DFT results

Y2Ti2SiO9 in C2/m, monoclinic by r2SCAN meta-GGA -> calculated bandgap energy 3.1 eV
MgSe in P42/mnm, tetragonal by r2SCAN+rVV10 -> volume per atom 27 Å³/atom